First-principles data

crystal & space group & system & theory & remark & result \\
\hline
Bi2WO6 & Pca21 & holes & HSE06 + spin-orbit coupling & The holes are so heavy that they may hop rather than move in bands, which the calculation assumes & S at carrier concentration 1e+18 cm⁻³ and T = 900 K 835 μV/K; S at carrier concentration 1e+19 cm⁻³ and T = 900 K 637 μV/K; S at carrier concentration 1e+20 cm⁻³ and T = 900 K 439 μV/K; S at carrier concentration 1e+21 cm⁻³ and T = 900 K 241 μV/K \\
trigonal BaTiTeO6 & P312 & conduction-band electrons & HSE06 + spin-orbit coupling & - & S at carrier concentration 1e+18 cm⁻³ and T = 900 K -651 μV/K; S at carrier concentration 1e+19 cm⁻³ and T = 900 K -453 μV/K; S at carrier concentration 1e+20 cm⁻³ and T = 900 K -260 μV/K; S at carrier concentration 1e+21 cm⁻³ and T = 900 K -91 μV/K \\
GaTaO4 & C2/m & electrons & HSE06 + spin-orbit coupling & - & S at carrier concentration 1e+18 cm⁻³ and T = 900 K -771 μV/K; S at carrier concentration 1e+19 cm⁻³ and T = 900 K -573 μV/K; S at carrier concentration 1e+20 cm⁻³ and T = 900 K -375 μV/K; S at carrier concentration 1e+21 cm⁻³ and T = 900 K -180 μV/K \\
tetragonal Cd3BeTe4 & I-42m & conduction-band electrons & HSE06 + spin-orbit coupling & - & S at carrier concentration 1e+18 cm⁻³ and T = 900 K -386 μV/K; S at carrier concentration 1e+19 cm⁻³ and T = 900 K -201 μV/K; S at carrier concentration 1e+20 cm⁻³ and T = 900 K -96 μV/K \\
monoclinic Ti3SnO7 & P2_1/m & conduction-band electrons & HSE06 + spin-orbit coupling & - & S at carrier concentration 1e+18 cm⁻³ and T = 900 K -811 μV/K; S at carrier concentration 1e+19 cm⁻³ and T = 900 K -613 μV/K; S at carrier concentration 1e+20 cm⁻³ and T = 900 K -415 μV/K; S at carrier concentration 1e+21 cm⁻³ and T = 900 K -218 μV/K \\
monoclinic BaAgScS3 & P2_1/m & hole transport & HSE06 + spin-orbit coupling & - & S at carrier concentration 1e+18 cm⁻³ and T = 900 K 649 μV/K; S at carrier concentration 1e+19 cm⁻³ and T = 900 K 451 μV/K; S at carrier concentration 1e+20 cm⁻³ and T = 900 K 256 μV/K; S at carrier concentration 1e+21 cm⁻³ and T = 900 K 82 μV/K \\
orthorhombic Ca3In2As4 & Pnnm & conduction-band electrons & r2SCAN + spin-orbit coupling & The undoped crystal's own electrons and holes change the coefficient by 10 μV/K or more up to 10¹⁸ per cm³ at 900 K, and the second set's often at heavier doping and lower temperature too. Those values hang on the gap, and on giving electrons and holes the same relaxation time. r2SCAN usually makes a gap too narrow. HSE06 gives these bands a gap of 0.82 eV & S at carrier concentration 1e+18 cm⁻³ and T = 900 K -412 μV/K; S at carrier concentration 1e+19 cm⁻³ and T = 900 K -328 μV/K; S at carrier concentration 1e+20 cm⁻³ and T = 900 K -195 μV/K; S at carrier concentration 1e+21 cm⁻³ and T = 900 K -67 μV/K \\
tetragonal SrHfO3 & I4/mcm & holes & r2SCAN + spin-orbit coupling & - & S at carrier concentration 1e+18 cm⁻³ and T = 900 K 883 μV/K; S at carrier concentration 1e+19 cm⁻³ and T = 900 K 685 μV/K; S at carrier concentration 1e+20 cm⁻³ and T = 900 K 487 μV/K; S at carrier concentration 1e+21 cm⁻³ and T = 900 K 292 μV/K \\
hexagonal Hf2N2Se & P6_3/mmc & conduction-band electrons & r2SCAN + spin-orbit coupling & The undoped crystal's own electrons and holes change the coefficient by 10 μV/K or more up to 10¹⁸ per cm³ at 900 K, and the second set's often at heavier doping and lower temperature too. Those values hang on the gap, and on giving electrons and holes the same relaxation time. r2SCAN usually makes a gap too narrow. HSE06 gives these bands a gap of 1.42 eV & S at carrier concentration 1e+18 cm⁻³ and T = 900 K -541 μV/K; S at carrier concentration 1e+19 cm⁻³ and T = 900 K -397 μV/K; S at carrier concentration 1e+20 cm⁻³ and T = 900 K -207 μV/K; S at carrier concentration 1e+21 cm⁻³ and T = 900 K -68 μV/K \\
trigonal ordered MoTe0.5SeS0.5 & P3m1 & hole transport & r2SCAN + spin-orbit coupling & The undoped crystal's own electrons and holes change the coefficient by 10 μV/K or more up to 10²⁰ per cm³ at 300 K, up to 10²⁰ at 600 K and up to 10²¹ at 900 K, and the second set's often at heavier doping and lower temperature too. Those values hang on the overlap, and on giving electrons and holes the same relaxation time. r2SCAN can close a real gap. HSE06 gives these bands no gap & S at carrier concentration 1e+18 cm⁻³ and T = 900 K 3 μV/K; S at carrier concentration 1e+19 cm⁻³ and T = 900 K 5 μV/K; S at carrier concentration 1e+20 cm⁻³ and T = 900 K 24 μV/K; S at carrier concentration 1e+21 cm⁻³ and T = 900 K 60 μV/K \\
monoclinic rubidium carbonate & P2_1/c & conduction-band electrons & HSE06 + spin-orbit coupling & - & S at carrier concentration 1e+18 cm⁻³ and T = 900 K -563 μV/K; S at carrier concentration 1e+19 cm⁻³ and T = 900 K -366 μV/K; S at carrier concentration 1e+20 cm⁻³ and T = 900 K -180 μV/K \\
rhombohedral As2Se2S & R3m & conduction-band electrons & HSE06 + spin-orbit coupling & - & S at carrier concentration 1e+18 cm⁻³ and T = 900 K -541 μV/K; S at carrier concentration 1e+19 cm⁻³ and T = 900 K -433 μV/K; S at carrier concentration 1e+20 cm⁻³ and T = 900 K -254 μV/K; S at carrier concentration 1e+21 cm⁻³ and T = 900 K -135 μV/K \\
triclinic InSe3 & P1 & hole transport & HSE06 + spin-orbit coupling & - & S at carrier concentration 1e+18 cm⁻³ and T = 900 K 710 μV/K; S at carrier concentration 1e+19 cm⁻³ and T = 900 K 516 μV/K; S at carrier concentration 1e+20 cm⁻³ and T = 900 K 318 μV/K; S at carrier concentration 1e+21 cm⁻³ and T = 900 K 119 μV/K \\
scheelite-type BaWO4 & I41/a & electrons & HSE06 + spin-orbit coupling & - & S at carrier concentration 1e+18 cm⁻³ and T = 900 K -820 μV/K; S at carrier concentration 1e+19 cm⁻³ and T = 900 K -622 μV/K; S at carrier concentration 1e+20 cm⁻³ and T = 900 K -424 μV/K; S at carrier concentration 1e+21 cm⁻³ and T = 900 K -227 μV/K \\
hexagonal Ba3Sb2P & P-62m & conduction-band electrons & HSE06 + spin-orbit coupling & - & S at carrier concentration 1e+18 cm⁻³ and T = 900 K -404 μV/K; S at carrier concentration 1e+19 cm⁻³ and T = 900 K -412 μV/K; S at carrier concentration 1e+20 cm⁻³ and T = 900 K -233 μV/K; S at carrier concentration 1e+21 cm⁻³ and T = 900 K -68 μV/K \\
hexagonal KAs4O6I & P6/mmm & hole transport & HSE06 + spin-orbit coupling & - & S at carrier concentration 1e+18 cm⁻³ and T = 900 K 719 μV/K; S at carrier concentration 1e+19 cm⁻³ and T = 900 K 521 μV/K; S at carrier concentration 1e+20 cm⁻³ and T = 900 K 323 μV/K; S at carrier concentration 1e+21 cm⁻³ and T = 900 K 128 μV/K \\
monoclinic AgGa5Te8 & C2 & conduction-band electrons & HSE06 + spin-orbit coupling & - & S at carrier concentration 1e+18 cm⁻³ and T = 900 K -324 μV/K; S at carrier concentration 1e+19 cm⁻³ and T = 900 K -284 μV/K; S at carrier concentration 1e+20 cm⁻³ and T = 900 K -137 μV/K \\
rhombohedral BiSb3Te6 & R-3m & conduction-band electrons & HSE06 + spin-orbit coupling & - & S at carrier concentration 1e+18 cm⁻³ and T = 900 K 34 μV/K; S at carrier concentration 1e+19 cm⁻³ and T = 900 K -7 μV/K; S at carrier concentration 1e+20 cm⁻³ and T = 900 K -110 μV/K \\
tetragonal silicon disulfide & I-42d & hole transport & HSE06 + spin-orbit coupling & - & S at carrier concentration 1e+18 cm⁻³ and T = 900 K 816 μV/K; S at carrier concentration 1e+19 cm⁻³ and T = 900 K 618 μV/K; S at carrier concentration 1e+20 cm⁻³ and T = 900 K 421 μV/K; S at carrier concentration 1e+21 cm⁻³ and T = 900 K 231 μV/K \\
orthorhombic calcium tantalum oxynitride & Pmc2_1 & conduction-band electrons & r2SCAN + spin-orbit coupling & - & S at carrier concentration 1e+18 cm⁻³ and T = 900 K -718 μV/K; S at carrier concentration 1e+19 cm⁻³ and T = 900 K -520 μV/K; S at carrier concentration 1e+20 cm⁻³ and T = 900 K -330 μV/K; S at carrier concentration 1e+21 cm⁻³ and T = 900 K -162 μV/K \\
monoclinic C4H6N11NaO2 & C2/c & hole transport & r2SCAN + spin-orbit coupling & - & S at carrier concentration 1e+18 cm⁻³ and T = 900 K 728 μV/K; S at carrier concentration 1e+19 cm⁻³ and T = 900 K 530 μV/K; S at carrier concentration 1e+20 cm⁻³ and T = 900 K 331 μV/K; S at carrier concentration 1e+21 cm⁻³ and T = 900 K 129 μV/K \\
triclinic DyCuW2O8 & P-1 & hole transport & hybrid DFT (HSE06) & - & S at carrier concentration 1e+18 cm⁻³ and T = 900 K 772 μV/K; S at carrier concentration 1e+19 cm⁻³ and T = 900 K 574 μV/K; S at carrier concentration 1e+20 cm⁻³ and T = 900 K 376 μV/K; S at carrier concentration 1e+21 cm⁻³ and T = 900 K 179 μV/K \\
trigonal barium metatantalate & P-31m & conduction-band electrons & HSE06 + spin-orbit coupling & The electrons are so heavy that they may hop rather than move in bands, which the calculation assumes & S at carrier concentration 1e+18 cm⁻³ and T = 900 K -902 μV/K; S at carrier concentration 1e+19 cm⁻³ and T = 900 K -703 μV/K; S at carrier concentration 1e+20 cm⁻³ and T = 900 K -505 μV/K; S at carrier concentration 1e+21 cm⁻³ and T = 900 K -306 μV/K \\
MgZn3Te4 & I-42m & electrons & r2SCAN + spin-orbit coupling & - & S at carrier concentration 1e+18 cm⁻³ and T = 900 K -454 μV/K; S at carrier concentration 1e+19 cm⁻³ and T = 900 K -273 μV/K; S at carrier concentration 1e+20 cm⁻³ and T = 900 K -155 μV/K \\